DFT results

With r2SCAN meta-GGA, we obtain for Cu at the Ga position in gallium mononitride (net spin 1 μB at charge -1 and 0 μB at charge -2) (remark: from an extrapolated curve; such barriers missed their lab check, and real ones can be far lower) a hole capture barrier Eb (classical, CCD, initial charge state q = -2) of 2.00 eV.
With HSE06 hybrid DFT, we obtain for interstitial Ti in diamond cubic Si (space group Fd-3m) (net spin 2 μB at charge +2 and 3 μB at charge +1) (remark: this level is far from its measurements; from an extrapolated curve; such barriers missed their lab check, and real ones can be far lower) a hole capture barrier Eb (classical, CCD, initial charge state q = +1) of 0.02 eV.
Calculations on vanadium at the Hf position in monoclinic hafnium(IV) oxide (net spin 1 μB at charge 0 and 2 μB at charge -1) with r2SCAN meta-GGA (remark: from an extrapolated curve; such barriers missed their lab check, and real ones can be far lower) yield a height of the crossing point above the initial-state minimum in the configuration coordinate diagram, electron capture at q = 0 of 0.50 eV.
Calculations on an interstitial Mo atom in 4H-carborundum (net spin 2 μB at charge +2 and 1 μB at charge +1) with HISS (remark: the spin is unsure; the carrier changes its orbital on the way; from an extrapolated curve; such barriers missed their lab check, and real ones can be far lower) yield a hole capture barrier Eb (classical, CCD, initial charge state q = +1) of 0.55 eV.
Calculations on C at the N position in beta-trisilicon tetranitride (on the N site with 3 Si neighbours at a mean 1.74 Å, net spin 1 μB at charge 0 and 0 μB at charge -1, in a metastable form at charge 0) with r2SCAN meta-GGA (remark: from an extrapolated curve; such barriers missed their lab check, and real ones can be far lower) yield a hole capture barrier Eb (classical, CCD, initial charge state q = -1) of 0.20 eV.